Simulation summary

At the r2SCAN meta-GGA level, cubic Fe₄GaTi (space group F4̄3m) shows a volume dependence of the magnetic moment, ∂ln m/∂ln V of 1.30 and a bulk modulus −V(∂P/∂V) of 144 GPa. According to r2SCAN meta-GGA, orthorhombic HfPt₂Si (space group Cmcm) has a minimum Pt–Si interatomic distance of 2.43 Å and a minimum Hf–Si interatomic distance of 2.73 Å. According to r2SCAN+U, CaCdMnF6 (space group P42nm) has a magnetic polarization J of 0.44 T. According to r2SCAN meta-GGA, tetragonal Cu₁₂GeZn₃ (space group P4/mmm) has a shear modulus of elasticity of 51.0 GPa, an elastic modulus (E) of 137 GPa, a Poisson's ratio σ of 0.35, a mass per unit volume of 8.91 g/cm3, a bulk modulus −V(∂P/∂V) of 148 GPa and an elastic anisotropy index Aᵁ of 1.9. At the r2SCAN meta-GGA level, tetragonal Cs₂H₅HgRb (space group I4/mcm) shows an average atomic basin volume of cesium from Bader analysis of 39.0 Å^3, an average atomic basin volume of rubidium from Bader analysis of 33.0 Å^3, an average atomic basin volume of mercury from Bader analysis of 30.8 Å^3 and an average atomic basin volume of hydrogen from Bader analysis of 14.8 Å^3. According to r2SCAN+U+rVV10, tetragonal Cl₁₀Cs₃OW₂ (space group I4/mmm) has an E above hull of 19 meV atom⁻¹ and a mass per unit volume of 3.94 g/cm3. At the r2SCAN meta-GGA level, Sr4Zn3Ga (space group Pmm2) shows a magnetic polarization J of 0.034 T and a spin polarization at the Fermi level of 4 %. At the r2SCAN+rVV10 shifted to the HSE06 gap level, orthorhombic Ca₂Cl₅Na (space group Cmcm) shows a direct absorption onset at α = 1 μm⁻¹ of 7.06 eV, a calculated offset of the absorption onset above the band gap of 0.43 eV, a direct absorption onset at α = 10 μm⁻¹ of 7.34 eV, an α_dir(589 nm) of 0.00 per μm and an ideal PCE at 0.5 μm absorber thickness (direct transitions only) of 0.0 %.